Computed values

crystal; symmetry; theory; volume at 300 K with vibrations by PBEsol [Å³ per atom]
cubic Tl2Ba2O3 (thallium barium oxide); I213; PBEsol, at 300 K with vibrations; 20.76